Calculated properties

r2SCAN meta-GGA run on rock-salt BaTe (space group Fm-3m) finished: r2SCAN gap without the coupling = 1.96 eV
r2SCAN meta-GGA run on cubic ScZrRhZn (space group F-43m) finished: volume = 18 Å³ per atom
r2SCAN meta-GGA run on spinel Zr3N4 finished: mean Bader charge (Zr) = 2.39 e, mean Bader charge (N) = -1.79 e
HSE06 hybrid DFT run on triclinic C26H6F4N4S4 (space group P-1) finished: calculated least direct gap = 0.72 eV, calculated band gap with spin-orbit coupling = 0.70 eV
r2SCAN meta-GGA run on Ba4SrSn5O15 (space group R-3m) finished: electrons per atom (filled shells, Ba 5p) = 5.9, band centre from the valence band top (filled shells, Ba 5p) = -10.28 eV, electrons per atom (filled shells, Sn 5s) = 0.6, band centre from the valence band top (filled shells, Sn 5s) = -6.73 eV, electrons per atom (filled shells, Sn 5p) = 0.9, band centre from the valence band top (filled shells, Sn 5p) = -3.91 eV
r²SCAN+rVV10 run on hexagonal Ho6CoTe2 (space group P-62m) (remark: 4f moments left out) finished: log moment slope with log volume = 3.97, hydrostatic bulk modulus = 64.1 GPa
r2SCAN meta-GGA run on CaRhAuSi2 (space group I-4m2) finished: nearest neighbours (Si–Si) = 2.39 Å, nearest neighbours (Au–Si) = 2.47 Å, nearest neighbours (Rh–Si) = 2.47 Å, nearest neighbours (Ca–Si) = 3.19 Å
r2SCAN meta-GGA run on tetragonal W2Rh (space group I4/mmm) finished: volume = 15 Å³ per atom